Computed values

r2SCAN+U predicts that Br8 Ce1 Na2 Pu1 (P2/m, #10) has a closest Pu–Br contact distance of 2.83 angstrom, a closest Ce–Br contact distance of 2.87 angstrom and a closest Na–Br contact distance of 2.94 angstrom.
r2SCAN gives YNi8Si3 (C2/c) a DOS(EF) of 0.68 per eV per atom.
r2SCAN predicts that Mn1 Ni4 Sc1 (F-43m, #216) has a saturation magnetisation μ_0M_s of 0.86 T and a DOS spin polarization at EF of -71 %.
r2SCAN predicts that ordered PdGa0.5Al0.5 (P21, #4) has a closest Pd–Al contact distance of 2.54 angstrom and a closest Pd–Ga contact distance of 2.55 angstrom.